DFT results

Task: estimate the r2SCAN+rVV10 result for GaKCs$_2$As$_2$ (Ibam).
Answer: volume 34 Å³/atom

Q: What does hybrid DFT (HSE06) give for Os$_3$IrK$_2$O$_{12}$ (C2)?
A: The sizes of the largest moments within atomic spheres (Os) is 0.83 μB, the sizes of the largest moments within atomic spheres (Ir) is 0.24 μB and the sizes of the largest moments within atomic spheres (O) is 0.11 μB.